Simulation summary

revTPSS run on pyrite-type MgTe2, (110) facet, 9.9 Å slab (remark: doubtful: it includes the strain energy of another functional's geometry) finished: surface energy per unit area = 0.5 J m-2
SevenNet-l3i5 (machine-learned potential) run on tetragonal PuOF (P4/nmm) finished: atomic volume = 15 Å3/atom
r2SCAN run on CsKNa2Te2 (C2/m), Pb substituting for Na, 1 in 8 finished: energy of substitution = 2.0 eV
r2SCAN run on monoclinic ordered Ba0.5Sr1.5Cu (C2/m) finished: lattice parameter a = 19.39 Å, b lattice parameter = 4.373 Å, c = 14.18 Å, theoretical density = 3.605 g/cm³, mean nearest-neighbour (NN) spacing = 2.925 Å, β (conventional cell) = 126.1 degrees
r2SCAN run on trigonal Hf6ZrNbN8 (P3m1), C-on-N substitution (site 7 of 8), dopant: C, 12.5% finished: lattice parameter a = 3.133 Å, c = 21.81 Å, ⟨d⟩ from the doped site to its 6 NNs = 2.257 Å, relative variation of the volume per atom = 1.080 %
r2SCAN run on YMnFeGe2 (I-4m2), (100) surface, 5.8 Å film finished: net magnetization = 1.2 Bohr magnetons per atom
PBEsol run on SrAg2Zn (R3m), (11-20) surface, 9.1 Å film finished: work function = 3.6 eV
HSE03 run on tetragonal Sr2Sb (I4/mmm), (100) facet, 4.9 Å slab finished: theoretical direct gap Eg,dir = 0.600 eV